Calculated properties

- Sc4AsTe3 (I4/mmm), (100) surface, 8.5 Å film: r2SCAN+SOC calculated band gap Eg 0.00 eV
- Cu2ZnSiSe4 (Pmn21), Sb substituting for Si, 1 in 4: LDA (remark: doubtful: the moment doesn't fit the electron count, so bands are partly filled on this k-mesh) net spin magnetization integrated over the cell 0.623 μB, maximum atom-resolved spin moment 0.112 μB